DFT results

Formula  Space group  Case  Method  Remark  Result
interface between SiO2 and Si(001)  -  Si dangling bond (backed by three Si, a model of the Pb1 centre) near the interface, 0.6 Å into the Si from interface 2, total charge 0, reaction: Si• + H2 → Si-H + H  r2SCAN+rVV10  one path at one site in one model; the same calculation in HSE06 missed its lab check  ΔEIS vs. DB⁰ + H2(g) 0.00 eV; TS energy referenced to the separated reactants, neutral dangling bond and gas-phase H2 1.02 eV; asymptotic reaction energy (separated reactants to separated products) 1.14 eV
clean Si(001)-2×1 with rebonded SB steps  -  reaction SiH4(g) → SiH3* + H* (dissociative adsorption) at the two atoms of the upper terrace's last dimer (bare Si and bare Si), 4.73 nm² cell  r2SCAN+rVV10  the steps were kept buckled, though a level form with spins is lower in some methods  d(Si–Si) at the TS (bond formed) 2.89 Å; transition-state interatomic distance of the H–Si bond made in the reaction 1.63 Å; TS bond length of the Si–H bond that is cleaved 1.68 Å; lower bound on the imaginary vibrational wavenumber of the transition state 165 cm⁻¹
the reaction Al(acac)* → Al* + acac* on Mo(110)  -  acac: acetylacetonate  harmonic transition-state theory on rev-vdW-DF2  this method missed its lab check on barriers; DFT didn't follow the whole path  log10 kf(200 °C) in s⁻¹ 5.8; log10 kf(300 °C) in s⁻¹ 7.1; log10 kf(400 °C) in s⁻¹ 8.1; log10 of the reverse rate coefficient in s⁻¹ per surface site at 300 °C, for unit coverages of the reacting species 8.4
aluminum nitride  -  interstitial carbon (C_i), charge +1, spin 1/2, about Cs symmetry, nucleus: N with 1 C at 1.24 Å and 2 Al at 1.91 Å, with the most spin  hybrid DFT (HSE06)  -  principal component of A(¹⁴N) with the smallest absolute value -11.1 MHz; ¹⁴N A-tensor eigenvalue of intermediate magnitude -11.9 MHz; ¹⁴N hyperfine A-tensor eigenvalue with the largest absolute value 63.7 MHz; core-polarization correction to the ¹⁴N Fermi-contact hyperfine coupling -25.3 MHz
amorphous Si3N4 with 4.3×10¹⁴ cm⁻² NH2 and 4.3×10¹⁴ cm⁻² NH  -  reaction [C2F3O2]* + Hf(NMe2)4 → NMe2* + [C2F3O2]Hf(NMe2)3 (Hf(NMe2)4 = tetrakis(dimethylamido)hafnium) at a full inhibitor layer of CF3COOH (bound by CF3COOH + NH2* → C2O2F3* + NH3; 3.4 per nm²), 1.16 nm² cell  ωB97M-V//r2SCAN+rVV10  not checked against measurements; an unconfirmed saddle; its edge-sharing tetrahedra may be unusually reactive; one patch of a glass that a learned potential made; the slab has a lower form  apparent barrier (transition state vs. separated reactants) 1.76 eV; surface reaction barrier starting from the adsorbed state 2.65 eV
clean Cu(111)  -  F atom (bonded to 3 Cu of the surface) of reacted FNO (split into F (on Cu) and NO (on Cu)), coverage 1.14 per nm²  r2SCAN+rVV10  other products may be lower  closest F–Cu contact distance to the surface 2.05 Å; maximum F–Cu bond distance to the substrate 2.06 Å; z − z(top heavy atom of the adsorbate-free surface) 1.4 Å
LaNi2In  Pmma  r2SCAN structure, axes b < a < c  hybrid DFT (HSE06)  -  Fermi velocity averaged over the Fermi surface 5.91 ×10⁵ m/s
the gas-phase reaction NiMe2(tmeda) → NiMe2 + tmeda  -  tmeda: tetramethylethylenediamine  a collision-limit estimate on CCSD(T)//PBE0-D3(BJ)  not checked against measurements; a ground state's spin is unsure; a large T1 diagnostic  common logarithm of an upper bound on the high-pressure-limit rate constant in s⁻¹ at 200 °C -6.3; common logarithm of an upper bound on the high-pressure-limit rate constant in s⁻¹ at 300 °C -1.5; common logarithm of an upper bound on the high-pressure-limit rate constant in s⁻¹ at 400 °C 1.8
Li–Hg pair (neutral atoms, isolated)  -  lowest electronic state found, spin-unrestricted  scalar-relativistic r2SCAN  -  number of unpaired electrons (nα − nβ) at r = 0.4 Å 1; number of unpaired electrons (nα − nβ) at r = 0.45 Å 1; number of unpaired electrons (nα − nβ) at r = 0.5 Å 1; number of unpaired electrons (nα − nβ) at r = 0.6 Å 1; number of unpaired electrons (nα − nβ) at r = 0.7 Å 1; number of unpaired electrons (nα − nβ) at r = 0.8 Å 1
Σ15 (5-12)[11-2] symmetric tilt grain boundary in bcc Nb  -  -  LAK + Landauer transport  the same calculation in r2SCAN missed its lab check  area-normalized resistance 0.607 fΩ m²; electron reflection coefficient R (mean) 53.3 %; Landauer conductance per unit area 0.8789 ×10¹⁵ S/m²
Br-covered Pt(111) at a coverage of 5.0 Br atoms/nm², starting from the clean surface  -  removal of one surface atom as PtBr2(g), 0.80 nm² cell  RPBE//r2SCAN+rVV10  not checked against measurements; an upper bound  energy of removal at the most favourable site found, using surface ligands where any are needed 2.81 eV
bare a-HfO2  -  ligand transfer O* + COCl2 → O-COCl* + Cl*, which hands Cl to a top Hf atom (originally bonded to 5 O), 1.19 nm² cell  r2SCAN+rVV10  one patch of a glass that a learned potential made  Bader charge of the reacting O atom in the activated complex -1.24 e; Bader charge of the reacting Hf atom in the activated complex 2.68 e; Bader charge of the reacting C atom in the activated complex 1.49 e; Bader charge of the reacting Cl atom in the activated complex -0.31 e